Task: estimate the r2SCAN on r2SCAN+rVV10 geometries result for a Cl atom (bonded to Si, and to Mg of the surface; one of 2 alike) of intact adsorbed SiH2Cl2 on clean MgO(100) slab (surface coverage 0.71 nm⁻²) (remark: a bond of the surface opens).
Answer: Bader charge of Cl (ground state) -0.81 e, Bader charge of Cl (with the core hole, counting its charge) -0.02 e and adsorbate's gain of Bader electrons with the core hole (which overstates the charge transfer) 0.13